First-principles data

- rock-salt LaO [Fm-3m]: r²SCAN+rVV10 volume 16.9 Å³ per atom
- CaSn2N2 [P-3m1, No. 164]: DFT (r2SCAN) static dielectric constant 17.2
- Rb2CuRhBr6 [Fm-3m, No. 225], element: Cu: PET-MAD, harmonic (on a structure that the potential relaxed and DFT didn't) minimum optical mode frequency at Γ from a machine-learning force field (MLFF, imaginary modes negative) -25 cm-1, highest Γ-point phonon frequency without LO-TO splitting (machine-learning potential) 205 cm-1, phonon ω_min over cell-doubling q (ML potential, < 0 if imaginary) -26 cm-1, most negative phonon frequency (MLIP, 0 if no imaginary modes) -26 cm-1, MLIP maximum phonon frequency 211 cm-1, MLIP frequency of the octahedral tilting mode (imaginary modes shown as negative) -25 cm-1
- rubidium hexachloroplumbate [Fm-3m, No. 225]: the Bethe-Salpeter equation (on r²SCAN's bands) total oscillator strength of the lowest bright exciton 0.78 per nm³, ΔEST 188.8 meV, S1 exciton binding energy (BSE) 0.852 eV, E(first bright exciton) − E(S1) 473 meV